Calculated properties

Compound & Symmetry & Case & Functional & Remark & DFT energy gap at the PBEsol level [eV] \\
\hline
CaBe$_{2}$P$_{2}$ & P$\bar{3}$m1 & compare: elements & PBEsol & - & 0.61 \\
PrCo2As2 & I4/mmm & compare: mixture & PBEsol & 4f levels left out & 0.00 \\
NaAl(CO3)2 & R-3 & compare: mixture & PBEsol & - & 4.76 \\
CaC$_{2}$ & I4/mmm & compare: mixture & PBEsol & - & 1.05 \\
CeCoB$_{4}$ & Pbam & compare: structure & PBEsol & - & 0.00 \\
MnCu$_{2}$ & Pbcm & compare: mixture & PBEsol & - & 0.00 \\